{"formula": "ZrW2 on 6H-SiC(0001)", "xc": "r²SCAN with HSE06 band edges", "remark": "this method failed its lab check", "ΦBn [eV]": 0.88, "ΦBp [eV]": 2.03}
{"formula": "CuTe on 3C-SiC(001)", "xc": "r²SCAN with HSE06 band edges", "remark": "this method failed its lab check", "ΦBn [eV]": 0.07, "ΦBp [eV]": 2.15}
{"formula": "AlGaN2 (0001) covered by Pt2Ga3", "xc": "r²SCAN with HSE06 band edges", "remark": "this method failed its lab check", "ΦBn [eV]": 1.77, "ΦBp [eV]": 2.42}
{"formula": "InAs (100) covered by Ca5Au2", "xc": "r²SCAN with HSE06 band edges", "remark": "this method failed its lab check", "ΦBn [eV]": -0.74, "ΦBp [eV]": 0.99}
{"formula": "cubic LaSn3 (110) on top of orthorhombic Zn2SnO4 (010) [spinel (110)]", "xc": "r²SCAN+rVV10 with HSE06 band edges", "remark": "this method failed a lab check: a barrier's change between two metals on one substrate", "ΦBn [eV]": 0.14, "ΦBp [eV]": 2.68}
{"formula": "a-Y0.7La0.3O1.09N0.27/Si interface", "xc": "r²SCAN with hybrid band edges", "remark": "a learned potential made the glass; this method failed its lab check", "electron tunneling barrier [eV]": 1.374, "hole tunneling barrier [eV]": 1.248}
{"formula": "β-Ga2O3 (100) covered by CrPt3", "xc": "r²SCAN with HSE06 band edges", "remark": "this method failed its lab check", "ΦBn [eV]": 1.15, "ΦBp [eV]": 3.04}
{"formula": "InGaAs2 (110) covered by V3Si", "xc": "r²SCAN with HSE06 band edges", "remark": "this method failed a lab check: a barrier's change between two contacts on one III–V crystal; this method failed a lab check: a barrier's change between two nitrides or other such compounds on Si or Ge", "ΦBn [eV]": -0.14, "ΦBp [eV]": 0.66}
{"formula": "Ga2AsP (001) covered by LaRu2", "xc": "r²SCAN with HSE06 band edges", "remark": "this method failed its lab check", "ΦBn [eV]": 0.96, "ΦBp [eV]": 0.84}
{"formula": "carbon substituting for nitrogen at the Pt(311)/GaN(10-10) interface", "case": "2.02×10¹⁴ per cm²", "xc": "r2SCAN meta-GGA", "remark": "an idealized interface; this method failed its lab check on Si and Ge", "Schottky barrier height for electrons, φBn [eV]": 1.56, "hole Schottky barrier height [eV]": 0.80}
{"formula": "CsCl-type PrMg (110) on top of NaCl-type NaI (110)", "xc": "r²SCAN+rVV10 with HSE06 band edges", "remark": "this method failed a lab check: a barrier's change between two metals on one substrate; 4f levels left out", "ΦBn [eV]": 0.99, "ΦBp [eV]": 3.48}
{"formula": "F_i at the Al(001)/Si(001) interface", "case": "1.69×10¹⁴ per cm²", "xc": "HSE06 hybrid DFT", "remark": "another sort of site lies lower; a lone dopant may differ; an idealized interface; the same calculation in r2SCAN failed its lab check", "Schottky barrier height for electrons, φBn [eV]": 0.86, "hole Schottky barrier height [eV]": 0.29}
{"formula": "GaN (0001) covered by Zr5Pb3", "xc": "r²SCAN with HSE06 band edges", "remark": "this method failed its lab check", "ΦBn [eV]": -0.39, "ΦBp [eV]": 3.54}
{"formula": "Ir(111) on YVO4(110) (zircon structure)", "xc": "r²SCAN+rVV10 with HSE06 band edges", "ΦBn [eV]": 0.72}
{"formula": "rutile-type IrO2 (101) on top of hexagonal CdSe (10-10)", "xc": "r²SCAN+rVV10 with HSE06 band edges", "remark": "this method failed a lab check: a barrier's change between two metals on one substrate", "ΦBn [eV]": 0.65, "ΦBp [eV]": 0.80}
{"formula": "face-centered cubic Au (111) on top of hexagonal BN (0001)", "observed": "Au on BN: Schottky barrier for holes = 3.1 eV (300 K, p-type, chemically etched surface, C-V)", "xc": "r²SCAN+rVV10 with HSE06 band edges", "remark": "this method failed a lab check: a barrier's change between two metals on one substrate", "ΦBn [eV]": 3.47, "ΦBp [eV]": 2.05}
{"formula": "BP (001) covered by Zr2Pd", "xc": "r²SCAN with HSE06 band edges", "remark": "this method failed its lab check", "ΦBn [eV]": 0.86, "ΦBp [eV]": 1.08}
{"formula": "interface between Ag (111) and MgGa2O4 (001)", "xc": "r²SCAN+rVV10 with HSE06 band edges", "ΦBn [eV]": 1.58}
{"formula": "HfSiS/monolayer α-In2Se3 (octahedral In down) contact", "xc": "r²SCAN+rVV10 with HSE06 band edges", "remark": "this method failed a lab check: a barrier's change between two contacts, against spectra", "ΦBn [eV]": -0.203, "ΦBp [eV]": 1.741}
{"formula": "monolayer arsenene on Cd(0001)", "xc": "r²SCAN+rVV10 with HSE06 band edges", "remark": "this method failed a lab check: a barrier's change between two contacts, against spectra", "ΦBn [eV]": 0.488, "ΦBp [eV]": 1.617}
{"formula": "Y2Au on Ga2AsSb(110)", "xc": "r²SCAN with HSE06 band edges", "remark": "this method failed its lab check", "ΦBn [eV]": 0.10, "ΦBp [eV]": 0.31}
{"formula": "Y on 4H-SiC(000-1)", "xc": "r²SCAN with HSE06 band edges", "remark": "this method failed its lab check", "ΦBn [eV]": 2.20, "ΦBp [eV]": 0.94}
{"formula": "cubic HfN (100) on top of zircon-type YVO4 (110)", "xc": "r²SCAN+rVV10 with HSE06 band edges", "remark": "this method failed a lab check: a barrier's change between two metals on one substrate", "ΦBn [eV]": 0.35, "ΦBp [eV]": 4.11}
{"formula": "CdSe (10-10) covered by Mo3Si", "xc": "r²SCAN with HSE06 band edges", "remark": "this method failed a lab check: a barrier's change between two contacts on one III–V crystal; this method failed a lab check: a barrier's change between two nitrides or other such compounds on Si or Ge", "ΦBn [eV]": -0.01, "ΦBp [eV]": 1.43}
{"formula": "TiN(001) on KBr(110) (rock salt structure)", "xc": "r²SCAN+rVV10 with HSE06 band edges", "ΦBn [eV]": 1.36}
{"formula": "Ni (111)/monolayer antimonene contact", "xc": "r²SCAN+rVV10 with HSE06 band edges", "remark": "this method failed a lab check: a barrier's change between two contacts, against spectra", "ΦBn [eV]": 0.891, "ΦBp [eV]": 0.578}
{"formula": "TiN(001) on Li3PO4(010) (lithiophosphate structure)", "xc": "r²SCAN+rVV10 with HSE06 band edges", "ΦBn [eV]": 2.60}
{"formula": "a-NbTaO5/Si interface", "xc": "r²SCAN with hybrid band edges", "remark": "a learned potential made the glass; this method failed its lab check", "electron tunneling barrier [eV]": 0.325, "hole tunneling barrier [eV]": 3.646}
{"formula": "InP (100) covered by Hf3Ge2", "xc": "r²SCAN with HSE06 band edges", "remark": "this method failed its lab check", "ΦBn [eV]": 0.52, "ΦBp [eV]": 0.81}
{"formula": "Pt3Te4 on AlGaN2(0001)", "xc": "r²SCAN with HSE06 band edges", "remark": "this method failed its lab check", "ΦBn [eV]": 1.35, "ΦBp [eV]": 2.84}
{"formula": "4H-SiC (000-1) covered by PtBi2", "xc": "r²SCAN with HSE06 band edges", "remark": "this method failed its lab check", "ΦBn [eV]": 1.33, "ΦBp [eV]": 1.80}
{"formula": "InAlAs2 (001) covered by YAs", "xc": "r²SCAN with HSE06 band edges", "remark": "this method failed a lab check: a barrier's change between two contacts on one III–V crystal; this method failed a lab check: a barrier's change between two nitrides or other such compounds on Si or Ge", "ΦBn [eV]": 0.51, "ΦBp [eV]": 0.85}